Calculated properties

The reaction Hf(NMe2)4 → Hf(NMe2)3* + NMe2* (Hf(NMe2)4 = tetrakis(dimethylamido)hafnium) at a full inhibitor layer of (dimethylamino)trimethylsilane (bound by SiMe3(NMe2) → SiC5H14N* + ½ H2; 1.9 per nm²) on clean c-TaN(100), distorted (cell footprint 1.54 nm²) was studied in optB88-vdW//r²SCAN+rVV10 (remark: not checked against measurements; its electronic state is in doubt; the ideal slab's distortion is peculiar to this cell; the top is only an upper limit; the top may be a constrained point on the way into the layer; the top of the way in, as none of the reaction's own was located), where its transition-state energy (relative to the separated reactants) equals -0.41 eV and its shift of the transition-state energy by the inhibitor (inhibited less uninhibited surface, each at its best site) equals 2.44 eV. Within optB88-vdW//r²SCAN+rVV10, bis(ethylcyclopentadienyl)ruthenium adsorbed on a full inhibitor layer of aniline (bound by aniline → aniline*; 0.9 per nm²) on non-crystalline Al$_{2}$O$_{3}$ with an areal fluorine density of 7.2 atoms nm⁻² (cell footprint 1.11 nm²) (remark: not checked against measurements; one patch of a glass that a learned potential made; the slab has a lower form) is found to have a molecular adsorption energy (negative if bound) of -1.12 eV.